First-principles data

| compound | system | theory | remark | forward energy barrier [eV] |
|---|---|---|---|---|
| Si dangling-bond defect of the Si_2O≡Si type near the interface of HfO2 on Si(001) | 0.6 Å into the Si from interface 2, the lower (001) face of Si against HfO2, total charge 0, reaction: among the atoms of Si-F + H2O, a step that breaks Si-F, Hf-O, O-Hf, Hf-O and O-H and forms Si-O, O-Hf, O-H, Hf-F and Hf-O | r2SCAN+rVV10 | one path at one site in one model; a more direct path may be much lower; an end point may not be fully relaxed; not checked against measurements | 1.83 |
| unsaturated Ga bond with As_2O back-bonds near the interface of Al2O3 on cation-terminated In0.5Ga0.5As(001) | 0.5 Å into the In0.5Ga0.5As from interface 1, the upper cation-terminated (001) face of In0.5Ga0.5As against Al2O3, total charge 0, reaction: Ga-H + H2O → Ga-OH + H2 | hybrid DFT (HSE06) | one path at one site in one model; not checked against measurements | 1.19 |